Computed values

HSE06 hybrid DFT gives CrF6Sb in No. 148 (remark: doubtful: it relaxed to a cell whose proportions differ from the given one's by over 8%) a maximum local spin moment of 2.598 Bohr magnetons.